{"compound": "Ge4MnPt3Y2", "space_group": "P-4m2", "method": "r2SCAN meta-GGA", "highest spin moment in any atom-centred sphere [Bohr magnetons]": 3.72}
{"compound": "PSe4Yb", "space_group": "P-1", "method": "r2SCAN+rVV10", "highest spin moment in any atom-centred sphere [Bohr magnetons]": 0.59}
{"compound": "Ag6OsF12", "space_group": "R-3", "method": "r2SCAN meta-GGA", "highest spin moment in any atom-centred sphere [Bohr magnetons]": 1.34}
{"compound": "Br2Cr", "space_group": "C2/m", "method": "r2SCAN+U+rVV10", "highest spin moment in any atom-centred sphere [Bohr magnetons]": 3.56}
{"compound": "VCuSb", "space_group": "P4/nmm", "method": "r2SCAN meta-GGA", "highest spin moment in any atom-centred sphere [Bohr magnetons]": 1.37}
{"compound": "AuO8RuS2", "space_group": "P-1", "method": "r2SCAN meta-GGA", "highest spin moment in any atom-centred sphere [Bohr magnetons]": 0.61}
{"compound": "MnRh3Y2", "space_group": "R-3m", "method": "r2SCAN meta-GGA", "highest spin moment in any atom-centred sphere [Bohr magnetons]": 3.63}
{"compound": "LiMoSiO4", "space_group": "Cmcm", "method": "r2SCAN+U", "highest spin moment in any atom-centred sphere [Bohr magnetons]": 1.74, "E(best non-AM order) − E(best AM order) [meV per magnetic atom]": -0.7}
{"compound": "O3RbRhSr", "space_group": "C2/m", "method": "r2SCAN meta-GGA", "highest spin moment in any atom-centred sphere [Bohr magnetons]": 0.99}
{"compound": "Cm5Nb2O12", "space_group": "C2/m", "method": "r2SCAN meta-GGA", "highest spin moment in any atom-centred sphere [Bohr magnetons]": 6.41}
{"compound": "CaFeGe2Pd", "space_group": "I-4m2", "method": "r2SCAN meta-GGA", "highest spin moment in any atom-centred sphere [Bohr magnetons]": 2.85}
{"compound": "Zr6Cr7", "space_group": "C2/m", "method": "r2SCAN meta-GGA", "highest spin moment in any atom-centred sphere [Bohr magnetons]": 2.91}
{"compound": "NiSbV", "space_group": "P4/nmm", "method": "r2SCAN meta-GGA", "highest spin moment in any atom-centred sphere [Bohr magnetons]": 1.43}
{"compound": "K2Li2NpSe4", "space_group": "C2/m", "method": "r2SCAN+rVV10", "highest spin moment in any atom-centred sphere [Bohr magnetons]": 3.05}
{"compound": "CoLuO2", "space_group": "R-3m", "method": "r2SCAN+U", "highest spin moment in any atom-centred sphere [Bohr magnetons]": 1.84}
{"compound": "Cl8Fe2LiRb", "space_group": "C2/m", "method": "r2SCAN+U+rVV10", "highest spin moment in any atom-centred sphere [Bohr magnetons]": 3.90}
{"compound": "Ba4CoNi3S8", "space_group": "Amm2", "method": "r2SCAN meta-GGA", "highest spin moment in any atom-centred sphere [Bohr magnetons]": 2.16}
{"compound": "CaV5O7", "space_group": "P21/c", "method": "r2SCAN+U", "highest spin moment in any atom-centred sphere [Bohr magnetons]": 2.07}
{"compound": "Co2NZr4", "space_group": "Fd-3m", "method": "r2SCAN meta-GGA", "highest spin moment in any atom-centred sphere [Bohr magnetons]": 1.32, "E(best non-AM order) − E(best AM order) [meV per magnetic atom]": -46}
{"compound": "NpO5Pb2", "space_group": "Immm", "method": "r2SCAN+U", "highest spin moment in any atom-centred sphere [Bohr magnetons]": 1.07}
{"compound": "MnPd4V", "space_group": "Pmmm", "method": "r2SCAN meta-GGA", "highest spin moment in any atom-centred sphere [Bohr magnetons]": 4.08}
{"compound": "Ga5Mn", "space_group": "I4/mcm", "method": "r2SCAN meta-GGA", "highest spin moment in any atom-centred sphere [Bohr magnetons]": 2.92}
{"compound": "AlHf2V3", "space_group": "R-3m", "method": "r2SCAN meta-GGA", "highest spin moment in any atom-centred sphere [Bohr magnetons]": 1.20}
{"compound": "C12H12MnN10O2", "space_group": "P2_1/c", "method": "r2SCAN+rVV10", "highest spin moment in any atom-centred sphere [Bohr magnetons]": 4.23, "average spin splitting in the highest 1 eV of occupied states [eV]": 0.000, "mean spin splitting ⟨ΔEs⟩ of the empty bands (lowest 1 eV) [eV]": 0.013, "E(best non-AM order) − E(best AM order) [meV per magnetic atom]": 0.0}